DFT results

| Crystal | Symmetry | Case | Method | Result | measured |
|---|---|---|---|---|---|
| columbite TiO$_{2}$ | - | (010) slab, 5.4 Å slab | LDA | electron affinity χ 5.0 eV | TiO2 (phase not stated): electron affinity = 4.2 eV (approximate, solar cell photoanode) |
| trigonal Au$_{3}$CuSn$_{4}$ | P$\bar{3}$m1 | - | MACE-MPA-0 (machine-learned potential) | E$_{f}$ -0.2 eV atom⁻¹ | - |